* ordered CdSe0.75S0.25 in No. 215: GGA-PBEsol bulk modulus B 54 GPa
* ordered Al0.75In0.25N in No. 221: GGA-PBE calculated energy gap 2.00 eV
* β-mercury(1 0 0) slab, thickness t = 13.3 Å: GGA-PBEsol avg. NN distance r_NN 3.164 angstrom, film thickness t from the outermost nuclear positions 11.49 angstrom, shortest nearest-neighbor distance 3.149 angstrom
* yttrium oxytelluride in No. 139: HSE06 calculated energy gap 1.70 eV
* AgRhO2(10-10) slab in No. 194, thickness t = 7.9 Å: GGA-PBEsol E_surf 1.15 J/m^2
* ZnCuAl4O8 in No. 216: r²SCAN net spin moment 0.07 Bohr magnetons per atom
* BiSbTe3 in No. 11, nanosheet, 2 monolayers: PBE+D3(BJ) ionization energy 4.81 eV
* HfO2 in Pbca, F substituting for O (4-fold site), 1 in 32: r²SCAN energy of substitution 2.23 eV
* PbSi3C3Sn in No. 160, nanosheet, 2 monolayers: rev-vdW-DF2 energy of cleavage 0.51 J/m^2
* ordered ZnS0.5Se0.5 in No. 115, point defect Br_{S}, on 1 of 8 sublattice sites: PET-OMAD-S (machine-learned potential) energy of substitution 0.81 eV
* ordered W0.5Mo0.5Se2 in No. 187, neutral point defect W_{Se} (next to 3 Mo), vs. pure elements, 24 atoms/cell: rev-vdW-DF2 energy of formation 5.71 eV
* ordered WS1.5Te0.5 in No. 31, nanosheet, 3 monolayers: optB88-vdW (remark: doubtful) ionization energy 5.97 eV
* ordered AlP0.5As0.5(11-20) slab in No. 160, thickness t = 4.0 Å: SCAN ionization energy 6.10 eV
* YF3 in Pm-3m, In substituting for Y, 1 in 8: PBE0@PBE calculated largest E_g near the Fermi energy 9.180 eV, calculated occupied-unoccupied gap 9.180 eV
* BiSbSeTe2 in No. 11, nanosheet, layer number N = 1: PBE+D3(BJ) avg. NN distance r_NN 2.978 angstrom, height difference Δz between the highest and lowest atoms 7.188 angstrom, lattice constant a 4.208 angstrom, lattice parameter b 7.301 angstrom
* SnGeSe2 in Pmc21, sheet, 3 layers: rVV10 calculated minimum direct band gap 0.646 eV
* LuRu3C in Cmmm, neutral Lu-on-Ru antisite (site 1 of 2), under +2.4% of biaxial strain in the (110) plane (on the ordered crystal's own axes), 30-atom cell, from the pure elements: PET-OMAD-S (machine-learned potential) energy of formation -0.44 eV
* BiCuSeO(1 0 0) slab in No. 129, thickness t = 7.8 Å: TPSS E_vac − E_CBM 3.63 eV
* germanium-IV(1 1 0) slab, slab thickness 7.4 Å, H-passivated: GGA-PBE calculated minimum direct band gap 0.639 eV
* ordered PbS0.8Se0.2 in No. 139: LDA lattice constant a 4.168 angstrom, unit-cell parameter c 29.45 angstrom, crystallographic density D_x 8.068 g/cm^3, avg. NN distance r_NN 2.921 angstrom, shortest nearest-neighbor distance 2.904 angstrom
* Zr3CN(0001) slab in No. 148, thickness t = 21.1 Å: GGA-PBE DOS near E_F (about ±0.2 eV) 0.687 states/eV per atom
* ordered Hf0.75Zr0.25S1.25Se0.75 in No. 8, point defect Sc_{Hf} (next to 4 S and 2 Se), on 1 of 6 sublattice sites: r²SCAN+D3(BJ)-ATM (remark: doubtful) energy of substitution 0.40 eV
* Mg3ZnS3O in Amm2: GGA-PBEsol static relative permittivity 14.2
* boron nitride, point defect C_{N} in a sheet, C doping level: 25%: GGA-PBEsol total spin moment m_s of the cell 1 μ_B, largest single-site spin moment (m_max) 0.452 μ_B